formula; space group; system; observed; theory; remark; result
MgTa₂O₆ (magnesium ditantalate); #38; -; -; r2SCAN; doubtful; conduction-band effective mass 1.53 m0
CdMnP; P4/nmm; -; -; HSE06; -; theoretical energy band gap 0.00 eV
Al₂AsIn₃Sb₄; #160; -; -; r2SCAN; -; formation energy per atom -0.28 eV/atom
BiCd₂O₆Sc; #146; -; -; r2SCAN; -; hole effective mass (harmonic mean over directions) 2.643 m0
Pb4Sn2S2TeSe3; C2; -; -; HSE06; doubtful; conduction-band effective mass 0.14 m0
β1-AlCu₃; #225; -1% uniaxial strain along [001]; -; PET-OMAD-S (machine-learned potential); -; volume per atom 12.0 A^3/atom
BaCoRhSb₂; #119; -; -; PBEsol; -; minimum optical phonon frequency ω_min at the Γ point (imaginary modes negative) 51.69 cm-1
AlAs₂B₃P₂; #156; +2% biaxial strain in the (0001) plane; -; GFN1-xTB (tight binding); -; "strain energy 9.535 meV atom⁻¹; half-trace of the in-plane stress tensor (compression negative) 5.061 GPa"
LiMgSr₂; #99; -; -; HSE06; -; B0 15 GPa
CdI2-type vanadium(IV) telluride; -; -4.5% biaxial strain in the (0001) plane, other dimensions held; -; rVV10; -; minimum optical phonon frequency ω_min at the Γ point (imaginary modes negative) 104.5 cm-1
AsGaIn₃Sb₃; #160; on the lattice of In3GaPSb3; -; r2SCAN; without LO-TO splitting; maximum zone-center phonon frequency (no LO-TO splitting) 219 cm-1
Sr2CdC3N6; C2/m; -; -; PET-OMAD-S (machine-learned potential); -; volume per atom 15.4 A^3/atom
C₃Ca₃Se; #65; -; -; rSCAN; -; hole effective mass (harmonic mean over directions) 0.909 m0
Ir₄Ti; #87; -; -; PET-OMat-S (machine-learned potential); -; highest Γ-point phonon frequency of the simulation cell 248.8 cm-1
GeSeSnTe; #11; -; -; r²SCAN+rVV10; -; hole effective mass (harmonic mean over directions) 0.361 m0
Bi2S3; P21/c; -; Bi2S3 (orthorhombic, Pnma): density 6.78 g/cm³ (298 K); r²SCAN+D3(BJ); -; "density ρ 6.716 g/cm3; average distance from each atom to its closest neighbor 2.622 Å; lattice parameter a 3.943 Å; b 9.709 Å; cell length c 13.86 Å; angle β between the conventional lattice vectors a and c 106.5 °"
C₂NbSiTa₂; #107; -; -; vdW-DF3-opt2; -; volume per atom 14.0 A^3/atom
MgZn5S3Se3; P3m1; -; -; PBEsol; -; static dielectric constant 9.3
AuBi₄In₃; #121; -; -; PBEsol; -; B0 39 GPa
SSe₂; #5; -; -; HSE06+D3; -; "lattice parameter a 7.816 Å; b 4.759 Å; cell length c 4.712 Å; density ρ 3.600 g/cm3; average distance from each atom to its closest neighbor 2.201 Å; angle β between the conventional lattice vectors a and c 90.31 °"
Sc₂S₃ (scandium sesquisulfide); #12; -2.25% uniaxial strain along [010]; -; r2SCAN; -; "minimum optical phonon frequency ω_min at the Γ point (imaginary modes negative) 86.04 cm-1; ε∞ (isotropic average) 7.224; static refractive index n(0) averaged over directions 2.688"
AsB₃PSb; #156; -2.25% biaxial strain in the (0001) plane; -; PET-MAD-S 1.6 (machine-learned potential); -; volume per atom 13.9 A^3/atom
half-Heusler HfPtGe; F-43m; +1.2% uniaxial strain along [001]; -; rSCAN; -; volume per atom 19.3 A^3/atom
AuAlS2; C2/c; +0.75% biaxial strain in the (001) plane; -; PBEsol; -; minimum optical phonon frequency ω_min at the Γ point (imaginary modes negative) 54.82 cm-1
Hf₂Mo₂V; #166; -; -; HISS; -; volume per atom 17.5 A^3/atom
In₂P₂Sr; #166; -; -; OFR2; -; formation energy per atom -0.72 eV/atom
HfRu₂Si₂; #139; -; -; HSE06; -; volume per atom 15.2 A^3/atom
Nb₂PdSi₂; #71; -0.75% uniaxial strain along [100]; -; HSE06; -; volume per atom 15.0 A^3/atom
GaAlBi2; I-42d; -; -; PBEsol; -; "elastic stiffness coefficient c44 27.23 GPa; Hill-averaged Poisson ratio 0.285; polycrystalline P-wave velocity 3.250 km s⁻¹; vt (polycrystal) 1.781 km s⁻¹; Debye temperature from elastic constants 186.4 K"
GeK₂MgS₃Se; #8; -; -; r2SCAN; -; "ε∞ (isotropic average) 4.165; static refractive index n(0) averaged over directions 2.041"
Y2ZnTiO6; R-3; -; -; LDA; -; hole effective mass (harmonic mean over directions) 0.997 m0
Hg₂PbTe₄Zn; #115; -; -; PET-OMat-S (machine-learned potential); -; formation energy per atom -0.23 eV/atom